According to LAK on r2SCAN geometries, an O atom (bonded to 1 In and 3 Zn; 2.83 Å from the defect) at an O vacancy holding one H (charge +1; as H on metal; the missing O was bonded to 2 In and 2 Zn; nearest metals Zn at 2.0 Å, Zn at 2.1 Å, In at 2.1 Å, In at 2.4 Å and Zn at 3.4 Å) in amorphous In-Zn oxide (In:Zn = 1:2) (remark: such values missed their lab check; a learned potential made the glass) has a ¹⁷O quadrupole coupling constant (C_Q) of -3.98 MHz.
At the r2SCAN with semicore states level, an O atom (bonded to 2 In and 1 Ga at 1.86 to 2.05 Å) in a-In–Ga–Zn–O with cation ratio In:Ga:Zn = 2:1:2 (pristine, quenched model 1) (remark: such values missed their lab check; a learned potential made the glass) shows a ¹⁷O quadrupole coupling constant (C_Q) of 5.32 MHz.
According to r²SCAN, an O atom (of a hydroxyl; neighbours Zn at 2.20 Å (which has 4 O), In at 2.21 Å (5 O), In at 2.26 Å (5 O); H at 0.975 Å; 0.97 Å from the defect) at interstitial H (charge +1; as a hydroxyl; nearest metals Zn at 2.6 Å, In at 2.6 Å, In at 2.7 Å, Zn at 2.9 Å and Zn at 3.1 Å) in InGaZnO4 in a low-density amorphous state at 5.24 g/cm³ (remark: such values missed their lab check; a learned potential made the glass) has a ¹⁷O quadrupole coupling constant (C_Q) of -5.87 MHz and an electric-field-gradient (EFG) asymmetry η of 0.50.
At the LAK on r2SCAN geometries level, an O atom (bonded to 1 In, 2 Ga and 1 Zn at 1.86 to 2.46 Å) in amorphous In-Ga-Zn oxide (In:Ga:Zn = 1:3:6) (defect-free, quenched sample 4) (remark: such values missed their lab check; a learned potential made the glass) shows a ¹⁷O quadrupole coupling constant (C_Q) of 2.34 MHz.
According to r²SCAN, an O atom (bonded to 3 Ga; to 3 Ga and 1 Zn without the defect; 3.17 Å from the defect) at interstitial H (charge -1; as H on metal; nearest metals Zn at 1.7 Å, Zn at 1.8 Å, Zn at 1.9 Å, Ga at 3.1 Å and Ga at 3.5 Å) in amorphous Ga-Zn oxide (Ga:Zn = 2:1) (remark: such values missed their lab check; a learned potential made the glass; usually not the lowest form at this charge; includes a lasting rearrangement of the glass; the sign means little, as η is near 1) has a ¹⁷O quadrupole coupling constant (C_Q) of -4.26 MHz and an electric-field-gradient (EFG) asymmetry η of 0.95.
According to r²SCAN, an O atom (bonded to 2 In and 2 Zn at 1.96 to 2.25 Å) in amorphous In-Zn oxide (In:Zn = 1:1) (defect-free, quenched sample 3) (remark: such values missed their lab check; a learned potential made the glass) has a ¹⁷O quadrupole coupling constant (C_Q) of 3.79 MHz and an electric-field-gradient (EFG) asymmetry η of 0.75.
At the r2SCAN with semicore states level, an O atom (bonded to 4 In at 2.10 to 2.25 Å) in a-In–Ga–Zn–O with cation ratio In:Ga:Zn = 10:1:1 (pristine, quenched model 2) (remark: such values missed their lab check; a learned potential made the glass) shows a ¹⁷O quadrupole coupling constant (C_Q) of 1.93 MHz.
At the HSE06 on r2SCAN geometries level, an O atom (bonded to 3 Ga; 2.53 Å from the defect) at an O vacancy holding one H (charge -1; as H on metal; the missing O was bonded to 3 Ga; nearest metals Ga at 1.1 Å, Ga at 1.6 Å, Ga at 2.5 Å, Ga at 3.1 Å and Ga at 3.4 Å) in amorphous Ga2O3 (remark: such values missed their lab check; a learned potential made the glass; metals trap two of the electrons, and in HSE06 such forms are almost never as stable as charge +1) shows a ¹⁷O quadrupole coupling constant (C_Q) of 5.67 MHz.
According to r²SCAN, an O atom (bonded to 1 In and 2 Zn; 2.63 Å from the defect) at an O vacancy (charge +2; the missing O was bonded to 1 In and 3 Zn; nearest metals In at 2.0 Å, Zn at 2.4 Å, Zn at 2.4 Å, Zn at 2.5 Å and Zn at 3.1 Å) in a-In–Ga–Zn–O with cation ratio In:Ga:Zn = 1:1:4 (remark: such values missed their lab check; a learned potential made the glass) has a ¹⁷O quadrupole coupling constant (C_Q) of 4.95 MHz and an electric-field-gradient (EFG) asymmetry η of 0.70.
At the r²SCAN level, an O atom (bonded to 4 In at 2.10 to 2.26 Å) in amorphous In2O3 (defect-free, quenched sample 2) (remark: such values missed their lab check; a learned potential made the glass) shows a ¹⁷O quadrupole coupling constant (C_Q) of -2.22 MHz and an electric-field-gradient (EFG) asymmetry η of 0.38.
At the LAK on r2SCAN geometries level, an O atom (bonded to 2 In and 1 Ga; 3.18 Å from the defect) at an O vacancy holding one H (charge +1; as H on metal; the missing O was bonded to 2 In and 2 Zn; nearest metals Zn at 1.8 Å, Zn at 2.0 Å, In at 2.3 Å, In at 2.6 Å and Ga at 3.4 Å) in amorphous In-Ga-Zn oxide (In:Ga:Zn = 2:1:1) (remark: such values missed their lab check; a learned potential made the glass) shows a ¹⁷O quadrupole coupling constant (C_Q) of 5.15 MHz.
According to r²SCAN, an O atom (bonded to 1 Ga and 3 Zn; 2.76 Å from the defect) at interstitial H (charge -1; as a hydroxyl; nearest metals Zn at 2.5 Å, Ga at 2.6 Å, Zn at 2.6 Å, Zn at 2.6 Å and Zn at 2.6 Å) in amorphous Ga-Zn oxide (Ga:Zn = 1:1) (remark: such values missed their lab check; a learned potential made the glass; it may ionize in a larger cell; metals trap two of the electrons, and in HSE06 such forms are almost never as stable as charge +1; includes a lasting rearrangement of the glass) has a ¹⁷O quadrupole coupling constant (C_Q) of -2.36 MHz and an electric-field-gradient (EFG) asymmetry η of 0.61.
At the LAK on r2SCAN geometries level, an O atom (bonded to 2 In and 2 Zn; 3.52 Å from the defect) at an O vacancy (charge +2; the missing O was bonded to 2 In and 1 Zn; nearest metals In at 2.6 Å, In at 2.6 Å, Zn at 2.9 Å, Ga at 3.1 Å and In at 3.5 Å) in a-In–Ga–Zn–O with cation ratio In:Ga:Zn = 3:1:1 (remark: such values missed their lab check; a learned potential made the glass; includes a lasting rearrangement of the glass) shows a ¹⁷O quadrupole coupling constant (C_Q) of 2.94 MHz.
According to r²SCAN, an O atom (bonded to 1 In and 2 Ga; 2.27 Å from the defect) at interstitial H (charge +1; as a hydroxyl; nearest metals Ga at 2.4 Å, Zn at 2.6 Å, Zn at 2.8 Å, Ga at 2.8 Å and In at 3.0 Å) in a-In–Ga–Zn–O with cation ratio In:Ga:Zn = 1:1:2 (remark: such values missed their lab check; a learned potential made the glass) has a ¹⁷O quadrupole coupling constant (C_Q) of 5.09 MHz and an electric-field-gradient (EFG) asymmetry η of 0.31.
According to LAK on r2SCAN geometries, an O atom (bonded to 4 In; 3.88 Å from the defect) at an O vacancy holding two H (charge +2; as one H on metal and a hydroxyl; the missing O was bonded to 2 In and 2 Zn; nearest metals In at 2.0 Å, Zn at 2.1 Å, In at 2.7 Å, Zn at 3.3 Å and Zn at 3.4 Å) in amorphous In-Zn-O with In:Zn = 2:1 (remark: such values missed their lab check; a learned potential made the glass; the sign means little, as η is near 1) has a ¹⁷O quadrupole coupling constant (C_Q) of -1.97 MHz.
At the HSE06 on r2SCAN geometries level, an O atom (bonded to 2 In and 2 Zn; 2.94 Å from the defect) at interstitial H (charge -1; as H on metal; nearest metals In at 1.7 Å, Zn at 2.4 Å, Zn at 2.4 Å, Zn at 2.5 Å and In at 2.8 Å) in a-In–Ga–Zn–O with cation ratio In:Ga:Zn = 3:1:2 (remark: such values missed their lab check; a learned potential made the glass; usually not the lowest form at this charge) shows a ¹⁷O quadrupole coupling constant (C_Q) of 1.53 MHz.
At the HSE06 on r2SCAN geometries level, an O atom (bonded to 3 In and 1 Zn; 2.97 Å from the defect) at an O vacancy holding two H (charge +2; as one H on metal and a hydroxyl; the missing O was bonded to 1 In and 2 Ga; nearest metals Ga at 2.0 Å, In at 2.0 Å, Ga at 2.5 Å, Zn at 3.5 Å and Ga at 3.5 Å) in a-In–Ga–Zn–O with cation ratio In:Ga:Zn = 2:3:1 (remark: such values missed their lab check; a learned potential made the glass) shows a ¹⁷O quadrupole coupling constant (C_Q) of 1.43 MHz.
At the LAK on r2SCAN geometries level, an O atom (bonded to 1 In and 3 Ga at 1.91 to 2.25 Å) in a-In–Ga–Zn–O with cation ratio In:Ga:Zn = 4:2:3 (pristine, quenched model 6) (remark: such values missed their lab check; a learned potential made the glass) shows a ¹⁷O quadrupole coupling constant (C_Q) of 2.48 MHz.
According to LAK on r2SCAN geometries, an O atom (bonded to 1 In and 2 Ga; 3.72 Å from the defect) at an O vacancy (charge +2; the missing O was bonded to 2 In and 1 Ga; nearest metals In at 2.0 Å, In at 2.4 Å, Ga at 2.6 Å, Ga at 3.0 Å and Ga at 3.4 Å) in a-In–Ga–Zn–O with cation ratio In:Ga:Zn = 3:2:1 (remark: such values missed their lab check; a learned potential made the glass) has a ¹⁷O quadrupole coupling constant (C_Q) of 4.57 MHz.
According to r²SCAN, an O atom (bonded to 2 In and 2 Zn; 3.28 Å from the defect) at an O vacancy (charge +2; the missing O was bonded to 3 In and 1 Zn; nearest metals Zn at 1.7 Å, In at 2.6 Å, In at 2.7 Å, In at 2.8 Å and Zn at 3.2 Å) in amorphous In-Zn oxide (In:Zn = 1:3) (remark: such values missed their lab check; a learned potential made the glass; includes a lasting rearrangement of the glass; the sign means little, as η is near 1) has a ¹⁷O quadrupole coupling constant (C_Q) of -2.24 MHz and an electric-field-gradient (EFG) asymmetry η of 0.98.
According to HSE06 on r2SCAN geometries, an O atom (bonded to 1 In and 3 Zn at 2.01 to 2.14 Å) in a-In–Ga–Zn–O with cation ratio In:Ga:Zn = 5:1:3 (pristine, quenched model 2) (remark: such values missed their lab check; a learned potential made the glass) has a ¹⁷O quadrupole coupling constant (C_Q) of 2.71 MHz.
At the LAK on r2SCAN geometries level, an O atom (bonded to 1 In and 2 Ga; 3.17 Å from the defect) at interstitial H (charge -1; as a hydroxyl; nearest metals Ga at 2.5 Å, In at 2.7 Å, Ga at 3.2 Å, In at 3.2 Å and Ga at 3.5 Å) in a-In–Ga–Zn–O with cation ratio In:Ga:Zn = 2:2:1 (remark: such values missed their lab check; a learned potential made the glass; it may ionize in a larger cell; metals trap two of the electrons, and in HSE06 such forms are almost never as stable as charge +1; includes a lasting rearrangement of the glass) shows a ¹⁷O quadrupole coupling constant (C_Q) of 5.09 MHz.
At the r²SCAN level, an O atom (bonded to 1 In and 2 Ga; 2.94 Å from the defect) at interstitial H (charge -1; as H on metal; nearest metals Zn at 1.8 Å, In at 1.9 Å, Ga at 2.7 Å, In at 3.2 Å and Ga at 3.2 Å) in a-In–Ga–Zn–O with cation ratio In:Ga:Zn = 1:3:2 (remark: such values missed their lab check; a learned potential made the glass; usually not the lowest form at this charge) shows a ¹⁷O quadrupole coupling constant (C_Q) of 5.53 MHz and an electric-field-gradient (EFG) asymmetry η of 0.83.
According to HSE06 on r2SCAN geometries, an O atom (bonded to 1 In and 2 Zn; 3.72 Å from the defect) at interstitial H (charge -1; as a hydroxyl; nearest metals Zn at 2.4 Å, Zn at 2.6 Å, In at 2.7 Å, In at 2.7 Å and Zn at 2.8 Å) in a-In–Ga–Zn–O with cation ratio In:Ga:Zn = 2:1:3 (remark: such values missed their lab check; a learned potential made the glass; it may ionize in a larger cell; metals trap two of the electrons, and in HSE06 such forms are almost never as stable as charge +1; includes a lasting rearrangement of the glass) has a ¹⁷O quadrupole coupling constant (C_Q) of 4.47 MHz.